Simulation summary

rev-vdW-DF2 predicts that the reaction Ni(CH3N(CH3)CH2C(CH3)O)(dmap)* → Ni(dmap)* + CH3N(CH3)CH2C(CH3)O* on Ni/Si-terminated NiSi(010) (axes b < a < c) (dmap: 1-dimethylamino-2-propoxide) (remark: this method missed its lab check; the saddle has no imaginary mode on a rigid slab; the surface itself rearranges; an earlier saddle may be higher) has an ETS − EIS, with the adsorbed reactant as initial state of 0.38 eV.
RPBE//rev-vdW-DF2 predicts that the reaction Al(N(CH3)2)3* → Al(N(CH3)2)2* + N(CH3)2* on Al-terminated RuAl(100) precovered with 3.1 N(CH3)2 per nm² (1.61 nm² cell) (remark: the layer rearranges into a higher form than its reference, and a lower one may exist; the search may have missed a lower arrangement of the layer; the reactant is unbound in this method, so this means little) has an ETS − EIS, with the adsorbed reactant as initial state of 0.76 eV.